Calculated properties

At the PBEsol level, a sheet of TiBr3 shows a cell parameter a of 6.221 Å, a unit cell dimension b of 10.93 Å, an average nearest-neighbour interatomic distance of 2.526 Å, a thickness excluding van der Waals radii of 3.087 Å, a shortest center-to-vertex distance in the Br coordination polyhedron of 2.507 Å and a longest Br–X distance (X = first-shell neighbor) of 2.584 Å.

At the PBEsol level, cubic cesium germanium iodide (Pm-3m, no. 221) shows a cell parameter a of 5.836 Å, a D_calc of 4.897 g/cm3 and an average nearest-neighbour interatomic distance of 3.160 Å. As measured, it has a = 6.05 Å (cubic perovskite, 573 K).